First-principles data

Calculations on Ca on Ga's site next to Mn on Ga's site in wurtzite GaN (P63mc) (charge +1, spin 1, about Cs symmetry, nucleus: Ga with 4 N at 1.92 to 2.03 Å, 3.2 Å from the atom with the most spin, mean of 2 alike) with HSE06 yield a quadrupole coupling eQVzz/h of ⁶⁹Ga of 25.9 MHz, a field-gradient asymmetry η of 0.18, a net spin on the atom (in its Voronoi cell) of 0.008 electrons, a net s spin on the atom (in its PAW sphere) of 0.003 electrons and a net p spin on the atom (in its PAW sphere) of 0.006 electrons.